Calculated properties

We ran PBEsol on Sc₄GaAl₃N₈ (Pm, no. 6) (+1% uniaxial strain along [100]) and found that its unit cell dimension a is 6.127 Å, its b is 3.051 Å, its c lattice constant is 9.122 Å, its mass density is 4.567 g/cm^3, its mean nearest-neighbor separation is 2.077 Å and its shortest center-to-vertex distance in the Al coordination polyhedron is 1.981 Å.

When Pb2SSe (P2/m) (-1% biaxial strain in the (010) plane) is calculated with PBEsol, the longest Se–neighbour distance in the first coordination sphere is 3.048 Å and the out-of-plane strain ε⊥ for the (010) orientation is 0.778 %.

We ran vdW-DF-cx on zinc metastannate (R32, no. 155) and found that its orientationally averaged effective hole mass (harmonic average) is 1.671 m_e.

We ran LDA on WMoSi₂C₄ (P3m1, no. 156) (+0.5% biaxial strain in the (0001) plane) and found that its calculated electronic band gap is 0.00 eV.

When HgZn₅Te₆ (Cm, no. 8) is calculated with r2SCAN, the unit cell dimension a is 7.575 Å, the b is 13.12 Å, the c lattice constant is 7.577 Å, the mass density is 6.046 g/cm^3, the mean nearest-neighbor separation is 2.657 Å and the conventional unit-cell parameter β is 109.4 °.

We ran rSCAN on In2Al4PAs5 (P3m1) (+5.4% shear strain between [1-100] and [11-20]) and found that its DOS within ~0.4 eV of EF is 0.257 states/eV per atom.

When Dion–Jacobson layered perovskite CsLaNb₂O₇ (+2% uniaxial strain along [100], other dimensions held) is calculated with HSE06@PBE, the calculated lowest direct band-gap energy E_dir is 3.755 eV.

We ran PBEsol on KScTi₂O₆ (I-42m, no. 121) and found that its CBM effective mass is 1.26 m_e.

We ran PBEsol on Sr₂HfTiO₆ (I4/m, no. 87) (-1% biaxial strain in the (001) plane) (remark: doubtful) and found that its orientationally averaged effective hole mass (harmonic average) is 1.857 m_e.

When FeAs₂P₂ (C2/c, no. 15) is calculated with PBE, the unit cell dimension a is 5.311 Å, the b is 10.81 Å, the c lattice constant is 6.374 Å and the conventional unit-cell parameter β is 114.3 °.

When Cd₂HgS₃ (P3m1, no. 156) is calculated with Stillinger-Weber (force field), the bulk modulus K is 63 GPa.

When B₃As₂Sb (P3m1, no. 156) (-2.4% uniaxial strain along [0001]) is calculated with PBEsol, the average Poisson strain is 0.334 %.

When Cr4AlPbC2 (P-6m2) is calculated with PBE, the DOS within ~0.2 eV of EF is 0.920 states/eV per atom, the spin polarization around the Fermi energy is 9.69 % and the maximum local spin moment is 0.716 Bohr magnetons.

We ran r2SCAN on HfVN₂ (P-6m2, no. 187) and found that its DOS within ~0.2 eV of EF is 0.439 states/eV per atom and its mean Fermi speed is 3.299 10⁵ m/s.

We ran PBE on InHF (F-43m, no. 216) and found that its E_f is -0.66 eV atom⁻¹.

When Ga₄TeSe₂S (R3m, no. 160) is calculated with PBE+D3(BJ), the calculated lowest direct band-gap energy E_dir is 0.376 eV.